{"compound": "HfSnSSe3", "system": "neutral Se vacancy (site 3 of 3) in a sheet, 24-atom cell", "method": "DFT (r2SCAN)", "remark": "doubtful", "ionisation energy [eV]": 6.01}
{"compound": "Ag₂CdGeS₄", "space_group": "I4̄2m", "system": "(100) surface plane, 13.9 Å thick", "method": "DFT (r2SCAN)", "conduction band minimum below the vacuum level [eV]": 5.27}
{"compound": "Ga₂AlB₂As₅", "space_group": "Cm", "method": "DFT-PBEsol", "atomic volume [A^3/atom]": 18.8}
{"compound": "α-CaF₂", "system": "Cu-on-Ca substitution (Cu_{Ca}), 1/8 substitution", "method": "DFT (r2SCAN)", "calculated HOMO-LUMO gap [eV]": 1.535}
{"compound": "SiO₂", "space_group": "P6₃22", "method": "DFT-PBEsol", "heat of formation [eV/atom]": -2.76, "measured": "SiO2 (phase not stated): formation enthalpy = -911 kJ/mol"}
{"compound": "Fr₂MoOCl₅", "space_group": "I4mm", "system": "neutral interstitial Mo (Moᵢ), 36-atom simulation cell", "method": "SOGGA", "calculated HOMO-LUMO gap [eV]": 0.000}
{"compound": "Y₃AuZn₂", "space_group": "P3̄m1", "method": "DFT-PBEsol", "heat of formation [eV/atom]": -0.53}
{"compound": "Sr₃GeO₅", "space_group": "I4/mcm", "system": "B-on-Ge substitution (B_{Ge}), 1/4 substitution", "method": "r²SCAN+D3(BJ)-ATM", "substitutional energy [eV]": 0.09}
{"compound": "K2TiF5", "space_group": "Immm", "system": "(100) surface, 8.0 Å film", "method": "DFT-PBEsol", "total magnetic moment per atom [μB per atom]": 0.12}
{"compound": "Rh2Ga2Ge", "space_group": "P-3m1", "system": "(10-10) surface, 10.7 Å film", "method": "AM05", "remark": "doubtful: it includes the strain energy of another functional's geometry", "surface energy per unit area [J/m²]": 1.65}
{"compound": "Sc₂Se₃", "space_group": "Fddd", "system": "(001) surface plane, 11.4 Å thick", "method": "DFT-PBEsol", "surface energy per unit area [J/m²]": 0.49}
{"compound": "TaCo₃", "space_group": "I4/mmm", "system": "Pd-on-Co substitution (Pd_{Co}) (site 3 of 3), 1/24 substitution", "method": "DFT (r2SCAN)", "remark": "doubtful: the cells may be in different spin or electronic states, so their differences needn't come from the stated change", "lattice constant a [Å]": 3.658, "lattice parameter c [Å]": 14.48, "mean dopant-site bond length (CN = 12) [Å]": 2.630, "change in cell volume per atom [%]": 3.332}